## BeHgZnS₃ [Imm2], biaxially strained by +0.75% in the (100) plane
HSE06 results
theoretical lowest direct bandgap: 2.296 eV

## Li2CdGeSe2Te2 [Fmm2]
HSE12s results
theoretical lowest direct bandgap: 1.425 eV